compound & space group & system & functional & remark & electron affinity χ [eV] \\
\hline
TiO₂ & - & (001)-oriented slab, about 14 Å thick, with S for the outermost O & HSE06 & - & 4.73 \\
wurtzite SiGe & P6₃mc, hexagonal & (112̄0)-oriented surface, 9.9 Å film, hydrogen-capped & PBEsol & - & 3.32 \\
GaInSSe & - & isolated sheet & LDA & doubtful & 4.54 \\
GaInS₂ & - & isolated sheet & HSE06@PBE & doubtful & 4.14 \\